Computed values

Ga2O3 in the amorphous phase, Ga atom (neighbours O at 1.83, 1.86, 1.88 and 1.89 Å; nearest metal Ga at 2.85 Å; 1.79 Å from the defect) at an O vacancy (charge +1; the missing O was bonded to 3 Ga; nearest metals Ga at 1.8 Å, Ga at 1.8 Å, Ga at 1.9 Å, Ga at 3.4 Å and Ga at 3.5 Å) by LAK on r2SCAN geometries (remark: not checked against measurements; a learned potential made the glass; the isotropic part lacks core polarization; this form is never the stable one in HSE06) -> isotropic ⁶⁹Ga hyperfine coupling 15.1 MHz, principal ⁶⁹Ga hyperfine value (smallest in size) 7.2 MHz, principal ⁶⁹Ga hyperfine value (middle in size) 9.7 MHz, principal ⁶⁹Ga hyperfine value (largest in size) 28.5 MHz
dissociation of adsorbed HCOOH into adsorbed CHOH and O on CO-precovered Ru(0001) (9.8 CO per nm²), supercell area of 1.02 nm² by optB88-vdW//rev-vdW-DF2 (remark: the same calculation in rev-vdW-DF2 missed its lab check on clean surfaces' barriers) -> activation barrier from the adsorbed reactant 1.55 eV, reverse activation barrier from the separately adsorbed products 1.48 eV, energy of the transition state less that on the clean surface, both relative to the gas 0.52 eV